Within r²SCAN+rVV10, the reaction HF(g) → HF(surface, split or whole) on SiO2(0001) (α-quartz, 9.7 geminal silanols per nm² as prepared) after adsorption of HF to a coverage of 4.2 per nm² (surface unit cell of 1.44 nm²) (remark: not checked against measurements; a rebuilt layer, which a real surface needn't reach) is found to have a mean reaction energy (from zero up to this coverage) of -0.78 eV and a mean reaction energy (from 2.8 per nm² up to this coverage) of -0.78 eV.